| compound | space group | case | theory | total magnetic moment per atom [μ_B/atom] |
|---|---|---|---|---|
| MnTiO2Br2 | Pmm2 | on the lattice of MnZrO2Br2 | rev-vdW-DF2 | 0.00 |
| VAsBr | No. 65 | under 3 GPa pressure | DFT-PBEsol | 0.00 |